DFT results

[LAK] hexagonal CaGaGe (P63/mmc), crystal structure from r2SCAN: product ρλ of resistivity and mean free path (constant mean free path, along a) = 71.7 ×10⁻¹⁶ Ω m², product ρλ of resistivity and mean free path (constant mean free path, along c) = 29.8 ×10⁻¹⁶ Ω m², product ρλ of resistivity and mean free path (constant mean free path, from the conductivity's mean over directions) = 48.8 ×10⁻¹⁶ Ω m²
[RPBE] tetragonal Si2W (I4/mmm) (remark: not checked against measurements): product ρλ of resistivity and mean free path (constant mean free path, along a) = 53.7 ×10⁻¹⁶ Ω m², product ρλ of resistivity and mean free path (constant mean free path, along c) = 41.8 ×10⁻¹⁶ Ω m², product ρλ of resistivity and mean free path (constant mean free path, averaged over directions) = 49.0 ×10⁻¹⁶ Ω m²
[r2SCAN + spin-orbit coupling] orthorhombic Ga2LaNi (Cmmm), geometry optimized at the r²SCAN level, axis convention a < c < b: product ρλ of resistivity and mean free path (constant mean free path, along a) = 11.4 ×10⁻¹⁶ Ω m², product ρλ of resistivity and mean free path (constant mean free path, along b) = 51.3 ×10⁻¹⁶ Ω m², product ρλ of resistivity and mean free path (constant mean free path, along c) = 9.68 ×10⁻¹⁶ Ω m², product ρλ of resistivity and mean free path (constant mean free path, from the conductivity's mean over directions) = 14.2 ×10⁻¹⁶ Ω m²
[r2SCAN + spin-orbit coupling] cubic BiPtSe (P213), crystal structure from r2SCAN: product ρλ of resistivity and mean free path (constant mean free path) = 21.8 ×10⁻¹⁶ Ω m²
[HSE06] cubic CaCu4In (F-43m) (remark: not checked against measurements): product ρλ of resistivity and mean free path (constant mean free path) = 11.4 ×10⁻¹⁶ Ω m²
[r2SCAN + spin-orbit coupling] tetragonal LaNi9Si2 (I41/amd), crystal structure from r2SCAN: product ρλ of resistivity and mean free path (constant mean free path, along a) = 27.7 ×10⁻¹⁶ Ω m², product ρλ of resistivity and mean free path (constant mean free path, along c) = 12.3 ×10⁻¹⁶ Ω m², product ρλ of resistivity and mean free path (constant mean free path, from the conductivity's mean over directions) = 19.5 ×10⁻¹⁶ Ω m²
[PBEsol] D022 Ga3Ta, crystal structure from r2SCAN: product ρλ of resistivity and mean free path (constant mean free path, along a) = 38.0 ×10⁻¹⁶ Ω m², product ρλ of resistivity and mean free path (constant mean free path, along c) = 30.1 ×10⁻¹⁶ Ω m², product ρλ of resistivity and mean free path (constant mean free path, from the conductivity's mean over directions) = 34.9 ×10⁻¹⁶ Ω m²
[PBEsol] orthorhombic Pd3Te2 (Cmcm), geometry optimized at the r²SCAN level, axis convention a < c < b: product ρλ of resistivity and mean free path (constant mean free path, along a) = 11.4 ×10⁻¹⁶ Ω m², product ρλ of resistivity and mean free path (constant mean free path, along b) = 22.1 ×10⁻¹⁶ Ω m², product ρλ of resistivity and mean free path (constant mean free path, along c) = 9.99 ×10⁻¹⁶ Ω m², product ρλ of resistivity and mean free path (constant mean free path, from the conductivity's mean over directions) = 12.9 ×10⁻¹⁶ Ω m²